Calculated properties

| compound | symmetry | system | functional | result |
|---|---|---|---|---|
| Ga2H3O9P3 | P6_3/m | calculated at 600 K | r2SCAN meta-GGA | median phonon MFP for thermal transport 10 nm; median group velocity of heat-carrying phonons 2.7 km/s; thermal-conductivity-weighted median phonon lifetime 3.2 ps |
| BeMgO4Zn2 | I-42m | calculated at 600 K | r2SCAN meta-GGA | cutoff frequency for 50% of the phonon heat transport 93 cm-1; cutoff frequency for 90% of the phonon heat transport 244 cm-1 |